Simulation summary

| formula | space group | method | result |
|---|---|---|---|
| cubic MgCr₂Se₄ | Fd3̄m | r2SCAN+rVV10 | density ρ 4.85 g/cm^3; decomposition energy (negative if stable) -8 meV per atom; crystal binding energy relative to isolated atoms 3.90 eV/atom |
| Ti2TaAlC2 | P63/mmc | r²SCAN | density ρ 7.01 g/cm^3; decomposition energy (negative if stable) -13 meV per atom; crystal binding energy relative to isolated atoms 6.86 eV/atom; electronic density of states at the Fermi level N(EF) 0.38 per eV per atom |
| tetragonal BeCN₂ | I4̄m2 | r2SCAN+rVV10 | density ρ 2.17 g/cm^3; decomposition energy (negative if stable) 73 meV per atom; crystal binding energy relative to isolated atoms 5.87 eV/atom |
| tetragonal LaCoAsH | P4/nmm | r²SCAN | density ρ 7.01 g/cm^3; decomposition energy (negative if stable) 86 meV per atom; electronic density of states at the Fermi level N(EF) 0.44 per eV per atom |
| tetragonal Ti₃Ge₂ | P4/mbm | r²SCAN | density ρ 5.99 g/cm^3; decomposition energy (negative if stable) 46 meV per atom; crystal binding energy relative to isolated atoms 5.05 eV/atom; electronic density of states at the Fermi level N(EF) 0.71 per eV per atom |
| tetragonal Ni₄FeS₄ | P4mm | r²SCAN | density ρ 5.06 g/cm^3; decomposition energy (negative if stable) 148 meV per atom; crystal binding energy relative to isolated atoms 4.22 eV/atom; electronic density of states at the Fermi level N(EF) 0.53 per eV per atom |
| V3Te | Pm-3n | r²SCAN | density ρ 8.00 g/cm^3; decomposition energy (negative if stable) 130 meV per atom; crystal binding energy relative to isolated atoms 4.26 eV/atom; electronic density of states at the Fermi level N(EF) 0.61 per eV per atom |
| hexagonal Mg₂Co₃Si | P6₃/mmc | r²SCAN | density ρ 5.31 g/cm^3; decomposition energy (negative if stable) -23 meV per atom; crystal binding energy relative to isolated atoms 3.91 eV/atom; electronic density of states at the Fermi level N(EF) 0.62 per eV per atom |